rVV10 gives HfNb2Se5Te (Cm, monoclinic) a volume of 25 Å³ per atom.

DFT (PBEsol) gives BaAg2HfSe3S (P1, triclinic) a formation energy of -1.0 eV per atom.